Computed values

With r2SCAN, we obtain for CrV3P4 (space group Pm, No. 6) a shortest P–X distance (X in the first shell) of 2.297 Å and a d_max from P to its first coordination shell of 2.786 Å. With r2SCAN, we obtain for Ga3BN3P (space group Cm, No. 8) a shortest P–X distance (X in the first shell) of 1.939 Å and a d_max from P to its first coordination shell of 1.939 Å.